Computed values

Calculations on NaCa5Nb6O19 [#4] with DFT-r2SCAN yield a net spin moment of 0.00 μ_B/atom.
With r2SCAN+rVV10, from the elastic constants, we obtain for Sc4Zr9S24 [#12] a v_L (polycrystal) of 4.65 km s⁻¹, a polycrystalline shear wave velocity v_s of 2.73 km s⁻¹ and a Debye temperature θ_D calculated from elastic constants of 288 K.
Calculations on Ti(SO4)(SeO3) [#147] with r2SCAN+rVV10 yield a shear modulus of 29 GPa and a Young's modulus E of 69 GPa.
Calculations on Ba6Sc2HfNbO12Br2 [#99] with r2SCAN+rVV10 yield a bulk modulus of 84 GPa.
Calculations on NpNi4As2 [P42/mnm] with DFT-r2SCAN yield a net spin moment of 0.00 μ_B/atom.
Calculations on PbSbTeSeI [#166] with r2SCAN+rVV10 yield a ρ of 6.57 g cm⁻³, an energy above the convex hull of competing phases of 15 meV/atom and a cohesive energy (E_coh) of 2.95 eV per atom.
Calculations on NaMo8Sb [P4/nmm] with r2SCAN+rVV10 yield a net spin moment of 0.00 μ_B/atom.
With r2SCAN+rVV10, we obtain for Cs5Cd4As2Te2I3 [#47] a mean atomic volume of 37.8 A^3/atom.